crystal; system; theory; result
encounter complex in the gas-phase protolytic reaction of Sc(CH3O)2Br with CH3OH yielding Sc(CH3O)3 and HBr; singlet; ωB97X-D3(BJ); "separation of the hydrogen and bromine atoms between which the reaction forms a bond 2.77 Å; Mayer bond order for the hydrogen–bromine bond established in the course of the reaction 0.04"
saddle point for the gas-phase MoO2BrF + HF → MoO2F2 + HBr protonolysis reaction; singlet path; ωB97X-D3(BJ); "d(H–Br) of the forming bond 1.57 Å; Mayer bond order of the developing hydrogen–bromine bond 0.66"